## gas-phase ion-pair formation e⁻ + InCl2(hmds) → InCl2⁻ + hmds⁺ (rearranged) + e⁻, hmds: bis(trimethylsilyl)amido
r²SCAN-D4//ωB97X-D3(BJ) results
remark: not checked against measurements
thermochemical threshold energy at 0 K: 5.64 eV

## gas-phase dissociative electron attachment e⁻ + BMe2(acac) → BMe2 + acac⁻, acac: acetylacetonato
CCSD(T)//ωB97X-D3(BJ) results
remark: not checked against measurements
thermochemical threshold energy at 0 K: 2.89 eV

## gas-phase dissociative electron attachment e⁻ + LaH(iPr)2 → LaH(iPr)⁻ (rearranged) + iPr
B2GP-PLYP-D3(BJ)//ωB97X-D3(BJ) results
remark: not checked against measurements
thermochemical threshold energy at 0 K: 1.94 eV

## gas-phase ion-pair formation e⁻ + Hf(OMe)4(SMe2) → Hf(OMe)4⁻ + Me2S⁺ + e⁻
r²SCAN-D4//ωB97X-D3(BJ) results
remark: not checked against measurements
thermochemical threshold energy at 0 K: 9.42 eV

## gas-phase dissociative ionization e⁻ + Zr(MeCp)(OMe) → Zr(OMe)⁺ + MeCp + 2 e⁻
CCSD(T)//ωB97X-D3(BJ) results
remark: not checked against measurements
thermochemical threshold energy at 0 K: 10.55 eV

## dissociative electron attachment to gas-phase Y(OAc)₃ producing Y(OAc)₂⁻ and OAc
ωB97M-V//ωB97X-D3(BJ) results
remark: not checked against measurements
thermochemical threshold energy at 0 K: 5.84 eV

## gas-phase dissociative ionization e⁻ + NbF5(NMe3) → NbF5 + NMe3⁺ + 2 e⁻
r²SCAN-D4//ωB97X-D3(BJ) results
remark: not checked against measurements
thermochemical threshold energy at 0 K: 8.71 eV

## gas-phase dissociative ionization e⁻ + Zr(OMe)4(NCMe) → Zr(OMe)4⁺ + MeCN + 2 e⁻, NCMe: acetonitrile
ωB97M-V//ωB97X-D3(BJ) results
remark: not checked against measurements
thermochemical threshold energy at 0 K: 9.28 eV

## gas-phase dissociative electron attachment e⁻ + SeCl(NHtBu) → Se(NHtBu)⁻ + Cl
PBE0-D3(BJ)//ωB97X-D3(BJ) results
remark: not checked against measurements
thermochemical threshold energy at 0 K: 1.30 eV

## electron-attachment-induced dissociation of gaseous YCl₃(py) into YCl₂(py) and a free Cl⁻ ion, py: pyridine
ωB97M-V//ωB97X-D3(BJ) results
remark: not checked against measurements
thermochemical threshold energy at 0 K: 1.64 eV

## gas-phase ion-pair formation e⁻ + Se(NMe2)2 → Se(NMe2)⁻ + NMe2⁺ (rearranged) + e⁻
PBE0-D3(BJ)//ωB97X-D3(BJ) results
remark: not checked against measurements
thermochemical threshold energy at 0 K: 6.28 eV

## gas-phase dissociative ionization e⁻ + BMe2Ph → BMePh + CH3⁺ + 2 e⁻
CCSD(T)//ωB97X-D3(BJ) results
remark: not checked against measurements
thermochemical threshold energy at 0 K: 14.21 eV

## gas-phase dissociative ionization e⁻ + La(NMe2)3 → La(NMe2)2⁺ + NMe2 + 2 e⁻
ωB97M-V//ωB97X-D3(BJ) results
remark: not checked against measurements
thermochemical threshold energy at 0 K: 8.00 eV

## gas-phase ion-pair formation e⁻ + CoCp(CO)(NMe3) → CoCp(CO)⁻ + NMe3⁺ + e⁻
PBE0-D3(BJ)//ωB97X-D3(BJ) results
remark: not checked against measurements; a ground state's spin is unsure
thermochemical threshold energy at 0 K: 7.35 eV

## gas-phase dissociative ionization e⁻ + Co(CO)(NO)(py) → Co(CO)(py)⁺ + NO + 2 e⁻, py: pyridine
PBE0-D3(BJ)//ωB97X-D3(BJ) results
remark: not checked against measurements; the double hybrid and the other functionals disagree
thermochemical threshold energy at 0 K: 7.28 eV

## gas-phase ion-pair formation e⁻ + PtHMe(cod) → PtHMe⁻ + cod⁺ + e⁻, cod: 1,5-cyclooctadiene
ωB97M-V//ωB97X-D3(BJ) results
remark: not checked against measurements
thermochemical threshold energy at 0 K: 10.20 eV